r2SCAN predicts that the (101) surface of Ga3O3N (Imm2) has a surface energy per unit area of 1.54 J/m^2.

r2SCAN gives half-Heusler MgNiBi (111) (no spin) a surface energy per unit area of 0.90 J/m^2.